DFT results

With DFT (LDA), we obtain for TaTiN2 [P4/mmm] (+1.6% biaxial strain in the (001) plane) an average DOS within approximately ±0.2 eV of the Fermi level of 0.427 states/eV per atom, a Fermi-surface average of vF of 8.596 10⁵ m/s and an average in-plane stress (σxx + σyy)/2 (tensile > 0) of 12.62 GPa.